Formula; Method; Remark; Result
Ge(110)/Pb2ZrTiO6(110) [perovskite (100)] heterointerface, fit 3; r2SCAN+rVV10 with HSE06 band edges; -; valence-band edge of Ge above that of Pb2ZrTiO6 2.66 eV
NdOBr(001)/ScAuSn(100) heterointerface; r2SCAN+rVV10 with HSE06 band edges; 4f levels left out; "valence-band edge of NdOBr above that of ScAuSn -4.24 eV; conduction-band edge of NdOBr above that of ScAuSn 1.10 eV"